Formula & Space group & Functional & Mean atomic volume [A^3/atom] \\
\hline
Al$_{2}$Ga$_{4}$Te$_{3}$S$_{3}$ & Cm & r2SCAN+D3(BJ) & 25.5 \\